Calculated properties

Q: What does r2SCAN+rVV10 on rescaled PBEsol geometries give for adsorbed O* on the (111) facet of cubic Co (space group Fm3̄m) (vicinal (332) face without reconstruction, 11.3 Å terraces separated by close-packed B ledges (triangular microfacets), one O per 7.3 Å of ledge, occupying an fcc hollow at the centre of the terrace and bonding to 3 terrace Co)?
A: The magnetic moment of O is 0.2 μB.